DFT results

* HfNbCS (space group P-6m2): r2SCAN meta-GGA (remark: without LO-TO splitting) maximum zone-center phonon frequency (no LO-TO splitting) 627 1/cm